Calculated properties

PET-MAD-S 1.6 (machine-learned potential) run on Au2Ag8Zn (C2/m, monoclinic), (001) surface, film thickness 12.3 Å finished: surface energy = 1.12 J/m²
PBEsol run on Mg7In2Ga2 (C2/m, monoclinic), (100) surface, film thickness 10.3 Å (remark: doubtful) finished: D(E) averaged from about 0.2 eV below to about 0.2 eV above EF = 0.440 states/eV per atom